Simulation summary

crystal, system, theory, remark, result
an interstitial O2 molecule in amorphous In-Zn oxide (In:Zn = 1:2), "at a site beside a void where it rests at charge 0 as a triplet O2 molecule, with O bonded to Zn at 2.25 Å, Zn at 2.41 Å, and O bonded to no metal", HISS, "a learned potential made the glass; not checked against measurements, and a related check on crystals missed; one site in one model; includes a lasting rearrangement of the glass", transition level below conduction band (-1/-2) 0.82 eV
interstitial H in amorphous In2O3 (in cells of 150 atoms), "simulation cell of 150 atoms, sample ID 5", r²SCAN, a learned potential made the glass; not checked against measurements; the RPA puts such levels lower in energy; the trap may ionise in a larger cell, "transition level below conduction band (+1/-1, between each charge's most stable site) -1.58 eV"
H_i in a-In-Ga-Sn-O (In:Ga:Sn = 4:1:1), average over samples, HISS, "a learned potential made the glass; not checked against measurements; some of its traps are shallow in r2SCAN, and may ionise in a larger cell", "transition level below conduction band (+1/-1, between each charge's most stable site) -0.51 eV"
interstitial O in amorphous Ga-Zn-O with an Ga/Zn atomic ratio of 2/1, "site stable as a peroxide ion at charge 0, where one O sits 1.96 Å from Ga and 2.02 Å from Zn and the other 1.98 Å from Zn and 1.98 Å from Ga", HISS, "a learned potential made the glass; not checked against measurements, and a related check on crystals missed; a single hole may be bound too weakly; one site in one model; includes a lasting rearrangement of the glass", transition level below conduction band (0/-1) 1.33 eV; transition level below conduction band (-1/-2) 2.72 eV; transition level above valence band (0/-1) 2.75 eV; transition level above valence band (-1/-2) 1.37 eV
substitutional F on the O site in amorphous Ga-Zn-O (Ga:Zn = 1:2), "arithmetic mean of 5 sites, each with 1 Ga and 3 Zn adjacent to the replaced O atom", HSE, "a learned potential made the glass; not checked against measurements; some of its traps are shallow in r2SCAN, and may ionise in a larger cell", transition level below conduction band (+1/-1) -0.15 eV
single F-for-O substitution in an amorphous oxide with cation composition In:Ga:Zn = 3:1:1, "in place of an O atom that had three In nearest neighbors at 2.06, 2.06 and 2.17 Å", HSE, a learned potential made the glass; not checked against measurements; one site in one model; one of its charges may have a lower form; it settled at another place or with other bonds; includes a lasting rearrangement of the glass, transition level below conduction band (+1/-1) -0.58 eV
interstitial O in amorphous InGaZnO4 (cooled at 270 K/ps), "at a site where it rests at charge 0 as a peroxide ion, with O bonded to Ga at 1.84 Å, Zn at 2.01 Å, and O bonded to In at 2.13 Å", r²SCAN, "a learned potential made the glass; not checked against measurements, and a related check on crystals missed; the RPA puts such levels lower in energy; one site in one model", transition level below conduction band (0/-2) 0.95 eV
single Cl-for-O substitution in an amorphous oxide with cation composition In:Ga:Zn = 1:1:2, "O site, pre-defect nearest-neighbor distances 1.93 Å (Zn), 2.01 Å (Zn), 2.08 Å (In), 2.11 Å (Zn)", DD-PBE0, "a learned potential made the glass; not checked against measurements; one site in one model; one of its charges may have a lower form; the ion has left its site, so it's more like an interstitial near a neutral vacancy; includes a lasting rearrangement of the glass", transition level below conduction band (+1/-1) 0.02 eV